Q: What does r²SCAN give for Cu at the Σ3 (111)[1-10] STGB in bcc Mo (solute coverage of 1.45 nm⁻²) (remark: this method missed its lab check)?
A: The solute segregation energy from its most stable site in bulk Mo to the most favourable segregation site (negative for exothermic segregation) is -1.09 eV.

Task: estimate the HSE06 on r2SCAN geometries result for an O atom (bonded to 3 In at 2.04 to 2.13 Å) in indium gallium oxide (amorphous, 3 In per 1 Ga) (defect-free quenched configuration #3) (remark: such values missed their lab check; a learned potential made the glass).
Answer: nuclear quadrupole coupling constant C_Q of ¹⁷O 6.07 MHz

Task: estimate the LAK on r2SCAN geometries result for an O atom (bonded to 3 Ga at 1.88 to 1.93 Å) in amorphous InGaZnO4 of low density (5.53 g/cm³) (defect-free, quenched sample 7) (remark: such values missed their lab check; a learned potential made the glass).
Answer: nuclear quadrupole coupling constant C_Q of ¹⁷O 4.72 MHz

Q: What does ωB97M-V/C-PCM//B3LYP-D4 give for the reaction in which H2PO4⁻ helps water split the Si–N bond of the silicon nitride model fragment Si(NHSiH3)2(OH)-NHSiH3 in an aqueous medium (3 extra explicit H2O, [etchant] = 1 M, associative pathway) (remark: this method missed its lab check; ωB97M-V's Si-N barriers are far below those from measured etch rates)?
A: The free energy of activation ΔG_act (25 °C, max. rise from reactants or any prior minimum) is 82.1 kJ mol⁻¹ and the log10(k_Eyring/s⁻¹) per bond at 25 °C with 1 mol/L etchant is -1.6.

Q: What does r²SCAN give for the H_i–H_i center in zinc-blende InP (space group F-43m) (energetically preferred configuration in each charge state) (remark: the pair may not be bound)?
A: The lowest principal value of the defect elastic dipole, q = +2, Fermi energy at the valence-band maximum (expansion positive) is 10.3 eV, the P_2 (principal elastic dipole components ordered P_1 ≤ P_2 ≤ P_3, positive = expansive), q = +2, E_F = E_VBM is 12.1 eV and the highest principal component of the elastic dipole tensor, P_max (charge state +2, Fermi level at the valence band maximum, positive for expansion of the host) is 15.0 eV.

Task: estimate the scalar-relativistic r2SCAN result for a free pair of neutral helium and lutetium atoms (lowest-energy electronic solution found, vs. two non-interacting atoms) (remark: not checked against measurements).
Answer: interaction energy at a separation of 0.8 Å 51.88 eV, interaction energy at a separation of 0.9 Å 34.01 eV, interaction energy at a separation of 1 Å 22.65 eV, interaction energy at a separation of 1.1 Å 15.14 eV, interaction energy at a separation of 1.2 Å 10.09 eV and interaction energy at a separation of 1.3 Å 6.717 eV

Task: estimate the HSE06 on r2SCAN+rVV10 geometries result for orthorhombic Pca2_1 ZrO2:Y (6.25% of cation sites) with compensating vacancies on 1.56% and additional uncompensated vacancies on 3.12% of the O sites (zero stress, one Zr30Y2O61 SQS supercell, coherent switching path through the t-phase) (remark: not checked against measurements).
Answer: transition-state energy for polarization switching, relative to the initial polar state 46.1 meV per formula unit

Q: What does ωB97M-V//ωB97X-D3(BJ) give for the gas-phase dissociative ionization e⁻ + BMe2(SiCl3) → BMe2⁺ + SiCl3 + 2 e⁻ (remark: not checked against measurements)?
A: The thermochemical reaction threshold ΔE(0 K) is 9.78 eV.

Task: estimate the r2SCAN-D4//PBE0-D3(BJ) result for the gas-phase reaction SbCl2Br → SbCl2 + Br.
Answer: bond dissociation enthalpy at 298 K 277.0 kJ mol⁻¹

Q: What does r²SCAN give for the N_i–N_i center in diamond cubic Si (space group Fd-3m) (charge 0, C2h symmetry, local vibrational mode: the 7th highest of 8, mostly of atoms other than the defect's N and N)?
A: The 3rd highest kinetic energy distribution (KED) fraction among the 4 silicon atoms 1.73 Å from the defect's nitrogen is 0.05 and the kinetic energy fraction of the mode localized on the 4th largest contributor of the 4 Si neighbors at 1.73 Å from the defect N is 0.05.

Task: estimate the ωB97M-V//ωB97X-D3(BJ) result for the gas-phase dissociative ionization e⁻ + BMe(NMe2) → BMe⁺ + NMe2 + 2 e⁻ (remark: not checked against measurements).
Answer: thermochemical reaction threshold ΔE(0 K) 12.81 eV

Q: What does rev-vdW-DF2 give for SiCl2N(CH3)2 adsorbed on the (10-12) facet of NbSi2 with Si as the terminating layer?
A: The closest N(ads)–Si(surf) contact is 1.94 Å, the closest Si(ads)–Nb(surf) contact is 2.62 Å, the d_min(Si_ads-Si_surf) is 2.67 Å, the C-N bond length of the adsorbed species is 1.49 Å, the N-Si bond length of the adsorbed species is 1.94 Å and the maximum Si–Cl bond distance in the adsorbate is 2.11 Å.

Q: What does HISS give for a-In-Ga-Zn-O (In:Ga:Zn = 3:1:2) containing an F_i defect (fluoride site at q = -1, F–In bond lengths 2.07 and 2.11 Å, Fermi level at the CBM, referenced to ½F2) (remark: a learned potential made the glass; not checked against measurements; one site in one model)?
A: The E_f (q = -1) is -3.97 eV.

Task: estimate the r²SCAN result for silicon segregated at the Ru(0001)∥N-terminated wz-AlN(000-1) coincidence interface (ground-state solute site, one solute per 0.76 nm² of interface, lattice-matched at 4:3 surface cells with a 30° twist, AlN strained by 0.5% and 0.5%) (remark: an idealized interface, with no sites tried inside the AlN).
Answer: nearest Ru neighbor distance of the Si solute 2.42 Å, nearest N neighbor distance of the Si solute 3.01 Å, net Bader charge of the Si solute 0.76 e and volume of the Voronoi polyhedron around the Si solute 13.4 Å³

Q: What does a collision-limit estimate on r2SCAN-D4//PBE0-D3(BJ) give for the gas-phase reaction GaH3(OH2) → GaH3 + H2O (remark: not checked against measurements)?
A: The common logarithm of an upper bound on the high-pressure-limit rate constant in s⁻¹ at 200 °C is 9.9, the common logarithm of an upper bound on the high-pressure-limit rate constant in s⁻¹ at 300 °C is 10.8 and the common logarithm of an upper bound on the high-pressure-limit rate constant in s⁻¹ at 400 °C is 11.5.

Q: What does TASK on r2SCAN geometries give for GaN:Te (P6_3mc, N_Te = 6.1×10²⁰ cm⁻³, substitutional on 1.39% of the N sublattice) (regularly spaced neutral dopants, constrained to the pristine r2SCAN cell, no SO coupling) (remark: the same calculation in HSE06 missed its lab check)?
A: The E_F − E_V is 3.835 eV, the optical band gap widening is 0.980 eV, the conduction-electron optical mass m_opt is 0.367 m_0 and the bare plasma frequency ω_p is 1.51 eV.